When CuMgPtO4 (space group No. 74) is calculated with r2SCAN+U, the largest sphere-integrated spin magnetic moment is 0.66 μB.
When SnV4S8 (space group No. 216) is calculated with r2SCAN, the largest sphere-integrated spin magnetic moment is 1.45 μB and the stabilization energy of the best altermagnetic state over the best competing magnetic state is -11 meV per magnetic atom.
We ran r2SCAN on Sc4Rh (space group No. 87) and found that its largest sphere-integrated spin magnetic moment is 0.15 μB and its stabilization energy of the best altermagnetic state over the best competing magnetic state is -4.4 meV per magnetic atom.
When CsPtUSe3 (space group No. 63) is calculated with r2SCAN+rVV10, the largest sphere-integrated spin magnetic moment is 1.82 μB and the stabilization energy of the best altermagnetic state over the best competing magnetic state is -74 meV per magnetic atom.
When Y3O (space group No. 182) is calculated with r2SCAN, the largest sphere-integrated spin magnetic moment is 0.14 μB.
We ran r2SCAN on CuSb(PO4)2 (space group P21/m) and found that its largest sphere-integrated spin magnetic moment is 0.69 μB.
We ran r2SCAN+U on RbGdFeO3 (space group No. 11) and found that its largest sphere-integrated spin magnetic moment is 6.84 μB and its stabilization energy of the best altermagnetic state over the best competing magnetic state is -13 meV per magnetic atom.
We ran r2SCAN on MnPd4Sn (space group No. 12) and found that its largest sphere-integrated spin magnetic moment is 4.15 μB.
We ran r2SCAN+U on Mg14NiAlO16 (space group No. 47) and found that its largest sphere-integrated spin magnetic moment is 0.93 μB.
We ran r2SCAN+U on Sr2MnTeO6 (space group I4/m) and found that its largest sphere-integrated spin magnetic moment is 4.18 μB.
We ran r2SCAN+U on FrNiPdF5 (space group No. 74) and found that its largest sphere-integrated spin magnetic moment is 1.74 μB, its avg. spin splitting (VBM − 1 eV to VBM) is 0.023 eV, its mean spin splitting ⟨ΔEs⟩ of the empty bands (lowest 1 eV) is 0.036 eV and its stabilization energy of the best altermagnetic state over the best competing magnetic state is 1.0 meV per magnetic atom.
We ran r2SCAN+U on MgCrSi2O6 (space group No. 15) and found that its largest sphere-integrated spin magnetic moment is 3.16 μB.
We ran r2SCAN+U on Be3Mn4Si3O12Se (space group P-43n) and found that its largest sphere-integrated spin magnetic moment is 4.12 μB, its avg. spin splitting (VBM − 1 eV to VBM) is 0.026 eV, its mean spin splitting ⟨ΔEs⟩ of the empty bands (lowest 1 eV) is 0.050 eV and its stabilization energy of the best altermagnetic state over the best competing magnetic state is 0.0 meV per magnetic atom.
As measured, Mn3ZnN (Pm-3m) has an ordered moment of 0.617 μB (cubic, for Mn, 4.2 K, Mn I site). We ran r2SCAN on antiperovskite Mn3ZnN (space group No. 221) and found that its largest sphere-integrated spin magnetic moment is 3.02 μB.
When Sc2AlMoO6 (space group No. 146) is calculated with r2SCAN+U, the largest sphere-integrated spin magnetic moment is 1.69 μB.
We ran r2SCAN on TiMn2GaC2 (space group No. 194) and found that its largest sphere-integrated spin magnetic moment is 2.25 μB, its avg. spin splitting (VBM − 1 eV to VBM) is 0.016 eV, its mean spin splitting ⟨ΔEs⟩ of the empty bands (lowest 1 eV) is 0.014 eV, its maximal spin polarization P of the charge current is 0.0 % and its stabilization energy of the best altermagnetic state over the best competing magnetic state is 34 meV per magnetic atom.